DFT results

AlHf2ScC (space group P4/mmm) / r2SCAN meta-GGA / Fermi-level density of states: 0.41 per eV per atom
In3RhMg3 (space group C2/m) / r2SCAN meta-GGA / Fermi-level density of states: 0.31 per eV per atom